Simulation summary

When orthorhombic GaV₃C (Cmcm) is calculated with r2SCAN meta-GGA, the EFG Vzz (Ga) is 6.49 ×10²¹ V/m², the asymmetry parameter η of the Ga EFG tensor is 0.67, the magnitude of e²qQ/h at the Ga site is 26.8 MHz, the highest Ga NQR frequency is 14.4 MHz, the EFG Vzz (C) is 0.17 ×10²¹ V/m² and the asymmetry parameter η of the C EFG tensor is 0.83.
We ran r²SCAN+rVV10 on K2USb2S6 (C2/m) and found that its EFG Vzz (K) is -1.62 ×10²¹ V/m², its asymmetry parameter η of the K EFG tensor is 0.33, its magnitude of e²qQ/h at the K site is 2.37 MHz, its highest K NQR frequency is 1.21 MHz, its EFG Vzz (Sb) is -2.87 ×10²¹ V/m² and its asymmetry parameter η of the Sb EFG tensor is 0.84.
We ran r2SCAN meta-GGA on monoclinic TaZr₃Mg₂N₆ (C2/m) and found that its EFG Vzz (Mg) is 0.10 ×10²¹ V/m², its asymmetry parameter η of the Mg EFG tensor is 0.99, its magnitude of e²qQ/h at the Mg site is 0.504 MHz, its highest Mg NQR frequency is 0.134 MHz, its EFG Vzz (Ta) is 7.49 ×10²¹ V/m² and its asymmetry parameter η of the Ta EFG tensor is 0.76.
We ran r²SCAN+rVV10 on monoclinic C₄H₁₂N₁₈O₄Zn (P2₁/c) and found that its EFG Vzz (Zn) is -4.89 ×10²¹ V/m², its asymmetry parameter η of the Zn EFG tensor is 0.77, its magnitude of e²qQ/h at the Zn site is 14.4 MHz and its highest Zn NQR frequency is 3.97 MHz.